Calculated properties

At the optB86b-vdW level, AlNbO4 (aluminum niobium oxide) [P-4m2] (at 5 GPa) (remark: doubtful) shows a hole mass (harmonic mean over directions) of 1.066 m_e.

According to PBE, YTaBr2Cl6 [P1] (+0.5% uniaxial strain along [001]) (remark: doubtful) has a hole mass (harmonic mean over directions) of 2.407 m_e.

At the LDA (VWN) level, ordered MoSe1.5Te0.5 [P3m1] (+1.5% biaxial strain in the (0001) plane) shows a hole mass (harmonic mean over directions) of 0.985 m_e.

At the r²SCAN level, GeHfO4 [P21] (remark: doubtful) shows a hole mass (harmonic mean over directions) of 3.024 m_e.